Calculations on OsSe2 (010) in Pnnm (film thickness 14.9 Å) with PW91 (remark: doubtful: it includes the strain energy of another functional's geometry) yield a surface energy of 1.1 J/m².
Calculations on Zn3Hg2S4Se (11-20) in R3m (film thickness 5.9 Å) with r2SCAN yield a surface energy of 0.3 J/m².
Calculations on Rh2Th (10-10) in P63/mmc (film thickness 4.0 Å) with r2SCAN yield a surface energy of 1.6 J/m².
Calculations on the (100) surface of Au3In in Pmmn (4.8 Å film) with PBE yield a surface energy of 0.6 J/m².
Calculations on the (001) surface of GeSiO4 in P21/c (9.4 Å film) with MACE-MPA-0 (machine-learned potential) yield a surface energy of 1.5 J/m².
With vdW-DF, we obtain for AlGaN2 (11-20) in P3m1 (film thickness 7.9 Å) (remark: doubtful: it includes the strain energy of another functional's geometry) a surface energy of 2.1 J/m².
Calculations on NiCo5 (001) in P2/m (film thickness 18.0 Å) with SevenNet-l3i5 (machine-learned potential) yield a surface energy of 2.0 J/m².
With PBE, we obtain for Zn3MgO4 (11-20) in R-3m (film thickness 4.6 Å) a surface energy of 1.7 J/m².
Calculations on PtS2 (001) in Pnnm (film thickness 3.7 Å) with revPBE yield a surface energy of -0.1 J/m².
Calculations on the (100) surface of VNbO4 in Imm2 (6.0 Å film) with r²SCAN+rVV10 (remark: doubtful: it includes the strain energy of another functional's geometry) yield a surface energy of 0.6 J/m².
With PBE, we obtain for CaF2-type NiSi2 (111) (film thickness 15.5 Å) (remark: doubtful: it includes the strain energy of another functional's geometry) a surface energy of 1.0 J/m².
Calculations on CdPt2Sr2 (100) in Immm (film thickness 9.1 Å) with r2SCAN (remark: doubtful: it includes the strain energy of another functional's geometry) yield a surface energy of 0.8 J/m².
Calculations on Cr3GeN (100) in P-421m (film thickness 5.3 Å) with PBE (remark: doubtful) yield a surface energy of 1.8 J/m².
With PBEsol, we obtain for MgCsCl3 (10-10) in P63/mmc (film thickness 6.2 Å) a surface energy of 0.1 J/m².
With PET-MAD-S 1.6 (machine-learned potential), we obtain for Nb5Te4 (001) in I4/m (film thickness 5.5 Å) a surface energy of 1.0 J/m².
Calculations on TaHfC2 (11-20) in R-3m (film thickness 6.4 Å) with PET-OMAD-S (machine-learned potential) yield a surface energy of 3.7 J/m².
With PET-OMat-S (machine-learned potential), we obtain for Ga4P2AsSb (11-20) in R3m (film thickness 6.1 Å) a surface energy of 0.6 J/m².
Calculations on Sn2CuAu (11-20) in P-3m1 (film thickness 6.5 Å) with LDA (remark: doubtful: it includes the strain energy of another functional's geometry) yield a surface energy of 1.1 J/m².
With PET-OMAD-S (machine-learned potential), we obtain for AlB2-type TiB2 (11-20) (film thickness 9.1 Å) a surface energy of 4.0 J/m².
Calculations on the (110) surface of TaC in F-43m (6.8 Å film) with r²SCAN+rVV10 (remark: doubtful: it includes the strain energy of another functional's geometry) yield a surface energy of 2.6 J/m². Experiment gives TaC (phase not stated) a mean surface energy of 1.29 J/m² (1373 K).
With optB86b-vdW, we obtain for NbTiN2 (001) in I41/amd (film thickness 6.4 Å) (remark: doubtful: it includes the strain energy of another functional's geometry) a surface energy of 1.7 J/m².
Calculations on the (11-20) surface of LuGaO3 in R3c (5.4 Å film) with r2SCAN yield a surface energy of 1.3 J/m².
Calculations on zinc-blende GaN (110) (film thickness 11.1 Å) with Tersoff (force field) yield a surface energy of 2.0 J/m².
Calculations on the (11-20) surface of alpha-MoB2 in P6/mmm (9.1 Å film) with PBEsol yield a surface energy of 2.5 J/m².
With SevenNet-l3i5 (machine-learned potential), we obtain for W3GeSi5 (010) in Fmm2 (film thickness 20.7 Å) a surface energy of 1.7 J/m².
With PET-OMAD-S+D3(BJ) (machine-learned potential), we obtain for ZnCdF4 (100) in Cmmm (film thickness 13.9 Å) a surface energy of 0.7 J/m².
Calculations on the (110) surface of B2 NiAl in Pm-3m (10.0 Å film) with PBE (remark: doubtful: it includes the strain energy of another functional's geometry) yield a surface energy of 1.5 J/m².
With RPBE, we obtain for MgGeN2 (11-20) in P3m1 (film thickness 6.4 Å) (remark: doubtful: it includes the strain energy of another functional's geometry) a surface energy of 1.0 J/m².
Calculations on LiInO (110) in P4/mmm (film thickness 8.6 Å) with PW91 (remark: doubtful: it includes the strain energy of another functional's geometry) yield a surface energy of 0.4 J/m².
Calculations on FeMnCaAs2 (100) in I-4m2 (film thickness 3.8 Å) with LDA (remark: doubtful: it includes the strain energy of another functional's geometry) yield a surface energy of 1.4 J/m².
With PBEsol, we obtain for NbGaO4 (100) in I-4m2 (film thickness 5.7 Å) a surface energy of 0.8 J/m².
Calculations on CaSb2 (010) in P21/m (film thickness 4.3 Å) with WC (remark: doubtful) yield a surface energy of 0.6 J/m².